Computed values

We ran TPSS on the Sn(Se) defect in 1T-titanium diselenide (1-in-18 replacement) and found that its N(E) within ~0.4 eV of EF is 0.526 states/eV per atom.